First-principles data

Task: estimate the PBE+D3(BJ) result for monoclinic WNbN₂Cl₂ (space group Cm) (under biaxial strain of +2.4% in the (100) plane, other dimensions fixed).
Answer: calculated VBM–CBM gap 0.00 eV

Q: What does GGA-PBEsol give for trigonal Nb₂ZrHf₃N₆ (space group P3m1)?
A: The enthalpy of formation is -1.79 eV per atom.